2H-MoTe2 (space group P63/mmc), Sn on Mo's site / r2SCAN+rVV10 (remark: this charge state isn't settled) / Bader charge on Sn for defect charge state q = +1: 0.85 e / Bader charge on Sn for defect charge state q = 0: 0.85 e